Q: What does optB86b-vdW give for a van der Waals heterostructure of monolayer WSe2 on polar monolayer In2S3 (α-In2Se3 structure) (2×2 WSe2 on the tetrahedral side of a √3×√3 polar layer strained to match, 30° twist, P toward WSe2) (remark: not checked against measurements)?
A: The valence band offset (WSe2's edge minus the polar layer's) is 0.272 eV, the valence band edge of WSe2 relative to the vacuum below the polar layer is -6.779 eV, the conduction band offset (WSe2's edge minus the polar layer's) is 0.541 eV and the conduction band edge of WSe2 relative to the vacuum below the polar layer is -5.202 eV.

Task: estimate the rev-vdW-DF2 with spin-orbit coupling result for a van der Waals heterostructure of monolayer HfS2 on polar monolayer Ga2S3 (α-In2Se3 structure) ((1×1)/(1×1) heterostructure, polar layer lattice-matched by strain and polarized away from the HfS2 on its six-coordinate side) (remark: not checked against measurements).
Answer: valence band offset (HfS2's edge minus the polar layer's) 0.473 eV, valence band edge of HfS2 relative to the vacuum below the polar layer -5.077 eV, conduction band offset (HfS2's edge minus the polar layer's) -0.166 eV and conduction band edge of HfS2 relative to the vacuum below the polar layer -4.027 eV

Task: estimate the r2SCAN+rVV10 result for monolayer WS2 on a polar monolayer of CuGaP2Se6 (2×2 on 1×1 cells, the polar layer strained to fit, the polar layer's dipole away from WS2, which lies on its side without the Cu) (remark: not checked against measurements).
Answer: valence band offset (WS2's edge minus the polar layer's) 0.089 eV, valence band edge of WS2 relative to the vacuum below the polar layer -5.537 eV, conduction band offset (WS2's edge minus the polar layer's) 0.770 eV and conduction band edge of WS2 relative to the vacuum below the polar layer -3.607 eV

Q: What does TASK give for the Si2N2O/Si(001) system (interface number 1) (remark: one small model of the interface; the same calculation in HSE06 missed its lab check)?
A: The valence band offset (VBM of Si less that of amorphous Si2N2O) is 1.39 eV and the conduction band offset (CBM of amorphous Si2N2O less that of Si) is 2.90 eV.

Task: estimate the TASK result for a stack of La-doped HfO2/SiO2 on Si(001) (interface 1, the upper (001) face of Si against SiO2) (remark: one small model of the interface; the same calculation in HSE06 missed its lab check).
Answer: valence band offset (VBM of Si less that of amorphous SiO2) 3.70 eV and conduction band offset (CBM of amorphous SiO2 less that of Si) 3.79 eV

Q: What does TASK give for a stack of h-BN on monolayer WSe2 (interface number 2) (remark: the same calculation in HSE06 missed its lab check)?
A: The valence band offset (VBM of monolayer WSe2 less that of h-BN) is 1.31 eV and the conduction band offset (CBM of h-BN less that of monolayer WSe2) is 3.08 eV.

Q: What does HSE06 hybrid DFT give for a Hf0.5Zr0.5O2/SiO2 bilayer on Si(001) (interface 3, the second interface of SiO2 with Hf0.5Zr0.5O2) (remark: one small model of the interface; this method missed its lab check)?
A: The valence band offset (VBM of amorphous SiO2 less that of amorphous Hf0.5Zr0.5O2) is -0.57 eV and the conduction band offset (CBM of amorphous Hf0.5Zr0.5O2 less that of amorphous SiO2) is -1.59 eV.

Q: What does r2SCAN+rVV10 give for a van der Waals heterostructure of monolayer MoSe2 on polar monolayer In2S3 (α-In2Se3 structure) (2×2 MoSe2 on the tetrahedral side of a √3×√3 polar layer strained to match, 30° twist, P toward MoSe2) (remark: not checked against measurements)?
A: The valence band offset (MoSe2's edge minus the polar layer's) is 0.103 eV, the valence band edge of MoSe2 relative to the vacuum below the polar layer is -7.231 eV, the conduction band offset (MoSe2's edge minus the polar layer's) is -0.042 eV and the conduction band edge of MoSe2 relative to the vacuum below the polar layer is -5.647 eV.

Q: What does TASK give for amorphous Al2O3 on amorphous InGa3Zn2O8 (interface number 2) (remark: one small model of the interface; the same calculation in HSE06 missed its lab check)?
A: The valence band offset (VBM of amorphous InGa3Zn2O8 less that of amorphous Al2O3) is -0.27 eV and the conduction band offset (CBM of amorphous Al2O3 less that of amorphous InGa3Zn2O8) is 3.67 eV.

Task: estimate the HISS result for a stack of orthorhombic HfO2(100) on amorphous Al2O3 (interface number 1) (remark: one small model of the interface; the same calculation in HSE06 missed its lab check).
Answer: valence band offset (VBM of orthorhombic HfO2 less that of amorphous Al2O3) -0.34 eV and conduction band offset (CBM of amorphous Al2O3 less that of orthorhombic HfO2) -0.07 eV

Q: What does TASK give for a stack of SiO2 on Si(110) (model 2) (interface number 1) (remark: one small model of the interface; the same calculation in HSE06 missed its lab check)?
A: The valence band offset (VBM of Si less that of amorphous SiO2) is 3.43 eV and the conduction band offset (CBM of amorphous SiO2 less that of Si) is 4.07 eV.

Task: estimate the HISS result for In0.5Ga0.5As grown pseudomorphically on InP(001) (interface number 1) (remark: the alloy is an ordered stand-in; the same calculation in HSE06 missed its lab check).
Answer: valence band offset (VBM of In0.5Ga0.5As less that of InP) 0.50 eV

Task: estimate the optB86b-vdW result for a van der Waals heterostructure of monolayer GaSe on polar monolayer Ga2Se3 (α-In2Se3 structure) (1×1/1×1 interface, polar sheet strained to commensurability, its P toward GaSe, contact on its CN = 4 side) (remark: not checked against measurements).
Answer: valence band offset (GaSe's edge minus the polar layer's) -0.831 eV and valence band edge of GaSe relative to the vacuum below the polar layer -6.912 eV

Q: What does optB86b-vdW give for monolayer WS2 on a polar monolayer of CuInP2Se6 (2×2 on 1×1 cells, the polar layer strained to fit, the polar layer's dipole towards WS2, which lies on its side with the Cu) (remark: not checked against measurements)?
A: The valence band offset (WS2's edge minus the polar layer's) is -0.425 eV, the valence band edge of WS2 relative to the vacuum below the polar layer is -6.170 eV, the conduction band offset (WS2's edge minus the polar layer's) is 0.396 eV and the conduction band edge of WS2 relative to the vacuum below the polar layer is -4.274 eV.

Task: estimate the HSE06 hybrid DFT result for a stack of Al2O3 on cation-terminated In0.5Ga0.5As(001) (interface 2, the lower cation-terminated (001) face of In0.5Ga0.5As against Al2O3) (remark: one small model of the interface; the alloy is an ordered stand-in; this method missed its lab check).
Answer: valence band offset (VBM of In0.5Ga0.5As less that of amorphous Al2O3) 1.93 eV and conduction band offset (CBM of amorphous Al2O3 less that of In0.5Ga0.5As) 2.99 eV

Task: estimate the HISS result for a stack of amorphous SiO2 on β-Ga2O3(-201) (interface number 2) (remark: one small model of the interface; the same calculation in HSE06 missed its lab check).
Answer: valence band offset (VBM of β-Ga2O3 less that of amorphous SiO2) 0.37 eV and conduction band offset (CBM of amorphous SiO2 less that of β-Ga2O3) 2.82 eV

Task: estimate the HISS result for a stack of amorphous HfO2 on amorphous InGaZnO4 (interface 1) (remark: one small model of the interface; the same calculation in HSE06 missed its lab check).
Answer: valence band offset (VBM of amorphous InGaZnO4 less that of amorphous HfO2) -0.29 eV and conduction band offset (CBM of amorphous HfO2 less that of amorphous InGaZnO4) 3.09 eV

Q: What does r2SCAN meta-GGA give for a stack of amorphous Al2O3 on amorphous Si3N4 (interface 1) (remark: one small model of the interface; the same calculation in HSE06 missed its lab check)?
A: The valence band offset (VBM of amorphous Si3N4 less that of amorphous Al2O3) is 2.41 eV and the conduction band offset (CBM of amorphous Al2O3 less that of amorphous Si3N4) is -1.59 eV.

Task: estimate the HSE06 on r2SCAN+rVV10 geometries result for a heterostructure of monolayer InSe on polar monolayer α-In2Se3 ((1×1)/(1×1) heterostructure, polar layer lattice-matched by strain and polarized away from the InSe on its six-coordinate side) (remark: not checked against measurements).
Answer: valence band offset (InSe's edge minus the polar layer's) 0.527 eV and valence band edge of InSe relative to the vacuum below the polar layer -4.999 eV

Task: estimate the TASK result for amorphous La2O3 on amorphous SiO2 (interface number 1) (remark: one small model of the interface; the same calculation in HSE06 missed its lab check).
Answer: valence band offset (VBM of amorphous La2O3 less that of amorphous SiO2) 2.11 eV and conduction band offset (CBM of amorphous SiO2 less that of amorphous La2O3) 1.53 eV

Q: What does HISS give for a stack of pseudomorphic Si0.75Ge0.25 on Si(001) (interface number 1) (remark: the same calculation in HSE06 missed its lab check)?
A: The valence band offset (VBM of Si0.75Ge0.25 less that of Si) is 0.28 eV.

Task: estimate the rev-vdW-DF2 result for monolayer H-MoTe2 on a polar monolayer of CuInP2S6 (√3×√3 on 1×1 cells, rotated by 30°, the polar layer strained to fit, the polar layer's dipole towards H-MoTe2, which lies on its side with the Cu) (remark: not checked against measurements).
Answer: valence band offset (H-MoTe2's edge minus the polar layer's) 0.857 eV, valence band edge of H-MoTe2 relative to the vacuum below the polar layer -5.658 eV, conduction band offset (H-MoTe2's edge minus the polar layer's) 0.197 eV and conduction band edge of H-MoTe2 relative to the vacuum below the polar layer -4.509 eV

Q: What does r2SCAN meta-GGA give for Al0.5Ga0.5N grown pseudomorphically on GaN(0001) (Al0.5Ga0.5N/N-polar GaN (000-1) interface, interface 2) (remark: the alloy is an ordered stand-in; the same calculation in HSE06 missed its lab check)?
A: The valence band offset (VBM of GaN less that of Al0.5Ga0.5N) is 0.33 eV.

Q: What does rev-vdW-DF2 with spin-orbit coupling give for single-layer WS2 stacked on polar single-layer CuInP2S6 (commensurate 2×2/1×1 heterobilayer, strain applied to the polar layer, whose dipole points at WS2 on its Cu side) (remark: not checked against measurements)?
A: The valence band offset (WS2's edge minus the polar layer's) is 0.446 eV, the valence band edge of WS2 relative to the vacuum below the polar layer is -6.138 eV, the conduction band offset (WS2's edge minus the polar layer's) is 0.720 eV and the conduction band edge of WS2 relative to the vacuum below the polar layer is -4.527 eV.